TASK gives V_O+N near the a-Al₂O₃/ZnO(112̄0) interface (depth in ZnO = 0.5 Å, relative to interface 1) (remark: one site in one model; one charge is only metastable; the defect moves or rebonds away from this site; includes a wider rearrangement of the stack; an unsure charge correction; its depth differs with its charge; the same calculation in HSE06 missed its lab check) a trap energy ET − EV for the +5/+3 transition, with respect to the ZnO valence band of -0.48 eV and a trap energy ET − EV for the +4/+3 transition, with respect to the ZnO valence band of -1.03 eV.